Computed values

Task: estimate the r2SCAN+rVV10 result for 1T-hafnium diselenide (P-3m1, no. 164).
Answer: net spin moment 0.00 μB/atom

Q: What does DFT-PBE give for Nb7B4C4 (Immm, no. 71)?
A: The net spin moment is 0.00 μB/atom.